Computed values

When (Ca, Ti)-codoped w-AlN with Ca on 12.5% and Ti on 12.5% of cation sites (stress-free, Al36Ca6Ti6N48 SQS supercell, one configuration, monodomain) is calculated with DFT-LDA (remark: the same calculation in r2SCAN+rVV10 missed its lab check), the d33 piezoelectric coefficient is 11.9 pm/V, the d31 piezoelectric coefficient is -4.6 pm/V, the d15 piezoelectric coefficient is -3.6 pm/V and the effective d33,f of a film clamped by its substrate, along c is 7.48 pm/V.
We ran HSE06//r²SCAN+rVV10 on initially clean bixbyite Y2O3(111) after adsorption of 1.5 HCl/nm² (lateral cell area of 1.94 nm²) and found that its change in vacuum level on surface modification, aligned to the potential in the slab interior is 0.21 eV.
We ran LAK on r²SCAN geometries on an O atom (bonded to 3 In and 1 Zn; 2.79 Å from the defect) at an O vacancy holding two H (charge 0; as two H on metals; the missing O was bonded to 1 In and 2 Zn; nearest metals Zn at 2.2 Å, In at 2.2 Å, Zn at 2.4 Å, In at 2.9 Å and Zn at 3.2 Å) in amorphous In-Ga-Zn-O (In:Ga:Zn = 2:1:3) (remark: such values missed their lab check; a learned potential made the glass) and found that its C_Q(¹⁷O) is 2.89 MHz.
When the reaction HCl(g) → Cl(surface) + 1/2 H2(g) on initially bare Al(111), after adsorbing 3.6 Cl per nm² (0.83 nm² cell) is calculated with rev-vdW-DF2//r²SCAN+rVV10 (remark: r2SCAN+rVV10 missed its lab check; a rebuilt layer, which a real surface needn't reach), the mean ΔE_rxn from zero up to this coverage is -1.24 eV.
We ran r²SCAN+rVV10 on the reaction GeH4(g) + H* → GeH3* + H2(g) (exchange with a surface group; the molecule's H atom bonds to the surface group's H atom, and the rest of the molecule stays on the surface) at a surface Ga atom on H-precovered GaN(0001) (three out of four top-layer atoms carry H, 1.05 nm² simulation cell) and found that its zero-point energy correction to the activation energy from the adsorbed state is -0.05 eV, its ΔE_ZPE of the TS with respect to the separated reactants is -0.02 eV, its zero-point energy correction to the adsorption energy before reaction is 0.03 eV and its change in the reaction energy on including ZPE, for separated reactants going to separated products is -0.10 eV.
We ran RPBE//r²SCAN+rVV10 on a neutral Si atom on Ga's site in GaP(001)-2×2:H (each dimer carrying one hydrogen atom, supercell area 1.18 nm²) (remark: r2SCAN+rVV10 missed its lab check) and found that its segregation energy from the tenth atomic layer to the second atomic layer (negative if favourable) is -0.54 eV, its segregation energy from the tenth atomic layer to the fourth atomic layer (negative if favourable) is -0.40 eV, its segregation energy from the tenth atomic layer to the sixth atomic layer (negative if favourable) is -0.07 eV and its segregation energy from the tenth atomic layer to the eighth atomic layer (negative if favourable) is -0.07 eV.
We ran scalar-relativistic r²SCAN on the Xe + Xe system (two neutral atoms in free space) (lowest-energy electronic state found) and found that its energy gap between the two lowest electronic configurations found at 1.2 Å is 0.57 eV, its energy gap between the two lowest electronic configurations found at 1.3 Å is 0.46 eV, its energy gap between the two lowest electronic configurations found at 1.4 Å is 0.03 eV, its energy gap between the two lowest electronic configurations found at 1.5 Å is 0.54 eV, its energy gap between the two lowest electronic configurations found at 1.6 Å is 0.37 eV and its energy gap between the two lowest electronic configurations found at 1.8 Å is 0.33 eV.
When the aqueous oxidation of the Si-Si bond of SiH-Si under the dimer of a nine-atom cage cut from Si(100) and capped with H (a cluster model of silicon) by H2O2 (explicit solvation by 3 further H2O, 1 mol/L etchant, a pathway other than the lowest identified, oxidation proceeding in one step) is calculated with r²SCAN-D4/SMD//B3LYP-D4 (remark: this method missed its lab check), the ΔG‡ at 25 °C (maximum rise in G from the reactants or any prior minimum) is 78.0 kJ mol⁻¹.
When the initial uptake of tetrakis(dimethylamido)hafnium after the inhibitor C6H6 (100 Pa; a full layer wherever it stays) on clean W(110) compared with amorphous HfO2 with an OH density of 6.7 nm⁻² (precursor gas at 10 Pa) is calculated with transition-state theory on optB88-vdW//r²SCAN+rVV10 (no better than guessing on published processes) (remark: r2SCAN+rVV10 missed its lab check on sticking probabilities; first steps on ideal surfaces, not a film's selectivity; one patch of a glass that a learned potential made; this approach missed its lab check on selectivity; uptake on W(110) is rough), the decadic logarithm of the uptake rate ratio r(W(110))/r(HfO2) at 150 °C is -15.2, the decadic logarithm of the uptake rate ratio r(W(110))/r(HfO2) at 250 °C is -14.3 and the decadic logarithm of the uptake rate ratio r(W(110))/r(HfO2) at 350 °C is -13.7.
When a substitutional Mn impurity at the In site in bixbyite In2O3 (space group Ia-3, cubic) (charge +1, spin 3/2, on the In site with 6 O at a mean 2.18 Å, about S6 symmetry, nucleus: In with 6 O at 2.11 to 2.22 Å, 3.82 Å from the atom with the most spin, mean of 6 alike) is calculated with HSE06 hybrid DFT (remark: the isotropic part lacks core polarization), the smallest-magnitude principal value of the ¹¹⁵In hyperfine tensor is 11.7 MHz, the A(¹¹⁵In) principal value (second largest in magnitude) is 11.9 MHz and the largest-magnitude principal component of the indium-115 hyperfine interaction is 13.1 MHz.
We ran r²SCAN+rVV10 on a full inhibitor layer of butylamine (bound by BuNH2 → C4H11N*) on amorphous Si3N4 surface with 4.3 NH2 nm⁻² and 4.3 NH nm⁻² (1.7 molecules per nm² in a 1.16 nm² surface cell) (remark: another form might fill its gaps; one patch of a glass that a learned potential made; sensitive to the site; the slab has a lower form) and found that its HOMO level of the slab relative to vacuum is -3.78 eV and its LUMO energy of the slab relative to the vacuum level is -0.53 eV.
When the added Al atom (originally bonded to 5 F) carrying 3 acac (the surface has 3 F fewer) on α-AlF3(01-12) with one added AlF3 unit (1.92 nm² cell) is calculated with r²SCAN+rVV10 (remark: a state may be metastable; crowded by its periodic images), the atomic charge of Al from Bader analysis is 2.61 e, the summed ligand Bader charge is -2.51 e, the outward displacement of the Al atom is 0.69 Å, the smallest bond length linking the aluminum atom to the surface is 1.78 Å and the residual coordination number of the Al atom to the surface is 1.
When Ta(NtBu)(NEt2)3 adsorbed on bare Ru(0001) (coverage 0.63 per nm², intact) is calculated with r²SCAN+rVV10, the surface deformation energy is 0.47 eV, the molecular deformation energy on adsorption is 5.97 eV, the interaction energy (E_int) of the distorted fragments, adsorbate and surface is -9.96 eV and the nonlocal vdW term of the adsorption energy is -2.23 eV.
When an O atom (bonded to 1 In, 1 Ga and 2 Zn; 2.78 Å from the defect) at an O vacancy holding one H (charge -1; as H on metal; the missing O was bonded to 1 In and 3 Zn; nearest metals In at 1.4 Å, Zn at 2.2 Å, Zn at 2.4 Å, Zn at 3.0 Å and In at 3.2 Å) in amorphous form of InGaZnO4 is calculated with HSE06 on r²SCAN geometries (remark: such values missed their lab check; a learned potential made the glass; metals trap two of the electrons, and in HSE06 such forms are almost never as stable as charge +1; includes a lasting rearrangement of the glass), the C_Q(¹⁷O) is 3.88 MHz.
When the reaction Hf* + TaCl5(g) → [1 Ta in Hf's place, with 1 Cl adsorbed]* + HfCl4(g) at a top Hf atom (originally bonded to 6 O) on HfO2(-111) (monoclinic phase, bare surface) (lateral cell area of 1.31 nm²) is calculated with rev-vdW-DF2//r²SCAN+rVV10 (remark: not checked against measurements), the reaction energy for the conversion step is -1.09 eV.
When gaseous TiCl3(NH2) (name: amidotrichlorotitanium) is calculated with ωB97M-V//ωB97X-D3(BJ), the energy change of the cation on relaxation from the neutral geometry is -0.65 eV and the negative-ion energy change on relaxing from the neutral's geometry is -0.54 eV.